| compound | space group | case | theory | atomic volume [A^3/atom] |
|---|---|---|---|---|
| BiSbO3 | Pna21 | -1.5% uniaxial strain along [100] | SevenNet-0 (machine-learned potential) | 18.3 |